Calculated properties

crystal & symmetry & case & theory & electronic density of states near the Fermi level (within about 0.2 eV) [states/eV per atom] & DOS spin polarization near E_F [%] & largest atomic spin magnetic moment [μ_B] \\
\hline
CoNiCu6 & P3m1 & (11-20) surface, 3.7 Å film & DFT (r2SCAN) & 0.477 & -39.14 & 2.083 \\